formula, case, method, remark, overall reaction energy per atom removed [eV]
(100) surface of HfF4, "reaction Hf* + 4 F* + Al(CH3)3(g) → Hf vacancy + HfF3(CH3)(g) + AlF(CH3)2(g) at a top Hf atom (originally bonded to 6 F), surface unit cell of 1.52 nm²", ωB97M-V//r2SCAN+rVV10, r2SCAN+rVV10 missed its lab check on which materials etch, 3.77